DFT results

- Li6InN3 [P-1, triclinic]: r2SCAN mass density 3.39 g cm⁻³, cohesive energy 3.04 eV/atom
- KIrO2 [R-3m, rhombohedral]: r2SCAN mass density 8.49 g cm⁻³, E_compound − E_competing phases 50 meV/atom, cohesive energy 4.54 eV/atom
- rhombohedral bismuth: r2SCAN+rVV10 mass density 9.77 g cm⁻³, E_compound − E_competing phases 0 meV/atom, cohesive energy 2.55 eV/atom, Fermi-level density of states 0.07 per eV per atom; vs experiment: density 9.8 g/cm³ (rhombohedral, 298 K), cohesive energy 49.7 kcal/mol (heat of atomization)
- Cs2TeF6 [Fm-3m, cubic]: r2SCAN mass density 4.19 g cm⁻³, cohesive energy 3.58 eV/atom
- tellurite (tellurium dioxide): r2SCAN+rVV10 mass density 5.80 g cm⁻³, E_compound − E_competing phases 7 meV/atom, cohesive energy 3.85 eV/atom; vs experiment: density 5.91 g/cm³ (tellurite); TeO2 (P41212): cohesive energy 3.57 eV per atom (heats of formation)
- GeOsS [Pmn21, orthorhombic]: r2SCAN+rVV10 mass density 10.26 g cm⁻³, E_compound − E_competing phases -28 meV/atom, cohesive energy 5.57 eV/atom
- CsSc3Th2S6 [P-3m1, trigonal]: r2SCAN mass density 5.69 g cm⁻³, cohesive energy 5.52 eV/atom, Fermi-level density of states 0.492 per eV per atom
- Zn5Re2N8 [I-4m2, tetragonal]: r2SCAN mass density 7.06 g cm⁻³, E_compound − E_competing phases 26 meV/atom, cohesive energy 4.17 eV/atom
- V6Au3C4 [P-31m, trigonal]: r2SCAN mass density 10.19 g cm⁻³, E_compound − E_competing phases 6 meV/atom, cohesive energy 5.78 eV/atom, Fermi-level density of states 0.54 per eV per atom
- TaW2Mo2 [R-3m, rhombohedral]: r2SCAN mass density 15.25 g cm⁻³, E_compound − E_competing phases 9 meV/atom, cohesive energy 7.14 eV/atom, Fermi-level density of states 0.40 per eV per atom
- HgCd4O5 [I4/m]: r2SCAN mass density 9.12 g cm⁻³, E_compound − E_competing phases 46 meV/atom, cohesive energy 2.94 eV/atom, Fermi-level density of states 0.07 per eV per atom
- ThMnNi4 [Cmmm, orthorhombic]: r2SCAN mass density 9.97 g cm⁻³, E_compound − E_competing phases -16 meV/atom, cohesive energy 4.98 eV/atom, Fermi-level density of states 0.48 per eV per atom
- Au3InSb2 [I4/mmm]: r2SCAN mass density 11.32 g cm⁻³, E_compound − E_competing phases 30 meV/atom, cohesive energy 3.06 eV/atom, Fermi-level density of states 0.38 per eV per atom
- C15 ZrZn2 [Fd-3m]: r2SCAN mass density 7.41 g cm⁻³, E_compound − E_competing phases -52 meV/atom, cohesive energy 3.25 eV/atom, Fermi-level density of states 0.44 per eV per atom; vs experiment: density 7.16 g/cm³ (cubic)
- Ag4TiSnS6 [P3]: r2SCAN mass density 5.27 g cm⁻³, E_compound − E_competing phases 29 meV/atom, cohesive energy 3.64 eV/atom
- LiCa2ICl4 [P-1, triclinic]: r2SCAN+rVV10 mass density 2.50 g cm⁻³, E_compound − E_competing phases 53 meV/atom, cohesive energy 4.00 eV/atom
- Cu3Fe2IrO6 [C2/m, monoclinic]: r2SCAN mass density 7.13 g cm⁻³, E_compound − E_competing phases 76 meV/atom, cohesive energy 4.78 eV/atom
- CsWS3 [Immm, orthorhombic]: r2SCAN+rVV10 mass density 4.44 g cm⁻³, E_compound − E_competing phases 127 meV/atom, cohesive energy 4.68 eV/atom
- Cu16Se3S5 [P1, triclinic]: r2SCAN mass density 5.88 g cm⁻³, E_compound − E_competing phases 47 meV/atom, cohesive energy 3.68 eV/atom
- Ba2GaSbO6 [Fm-3m]: r2SCAN mass density 7.11 g cm⁻³, E_compound − E_competing phases -8 meV/atom, cohesive energy 5.04 eV/atom
- Sc2Ru3RhAl4 [P4mm]: r2SCAN mass density 6.73 g cm⁻³, E_compound − E_competing phases 16 meV/atom, cohesive energy 5.48 eV/atom, Fermi-level density of states 0.36 per eV per atom
- Pb15GdPS15 [I4mm, tetragonal]: r2SCAN+rVV10 mass density 7.50 g cm⁻³, E_compound − E_competing phases 8 meV/atom, cohesive energy 3.87 eV/atom
- KBaBi6 [Fm-3m, cubic]: r2SCAN mass density 8.95 g cm⁻³, E_compound − E_competing phases 109 meV/atom, cohesive energy 2.39 eV/atom, Fermi-level density of states 0.57 per eV per atom
- Hf2IrPdSnAs [R3m, rhombohedral]: r2SCAN mass density 11.76 g cm⁻³, E_compound − E_competing phases 43 meV/atom, cohesive energy 5.89 eV/atom